Calculated properties

compound & symmetry & method & result \\
\hline
TiTaB3 & Cmcm & r²SCAN & states at the Fermi level per eV per atom of its element (Ti 3d) 0.30; states at the Fermi level per eV per atom of its element (Ta 5d) 0.30; states at the Fermi level per eV per atom of its element (B 2p) 0.038 \\
Ba6Ag5Ga & Immm & r²SCAN & states at the Fermi level per eV per atom of its element (Ba 5d) 1.07; states at the Fermi level per eV per atom of its element (Ag 4d) 0.036; states at the Fermi level per eV per atom of its element (Ga 4s) 0.031; states at the Fermi level per eV per atom of its element (Ga 4p) 1.13 \\
CaCoRuB2 & I-4m2 & r²SCAN & states at the Fermi level per eV per atom of its element (Ca 3d) 0.36; states at the Fermi level per eV per atom of its element (Co 3d) 0.92; states at the Fermi level per eV per atom of its element (Ru 4d) 0.64; states at the Fermi level per eV per atom of its element (B 2p) 0.26 \\
Sr2Pd4Al3 & Cmce & r²SCAN & states at the Fermi level per eV per atom of its element (Sr 4d) 0.39; states at the Fermi level per eV per atom of its element (Pd 4d) 0.18; states at the Fermi level per eV per atom of its element (Al 3p) 0.51 \\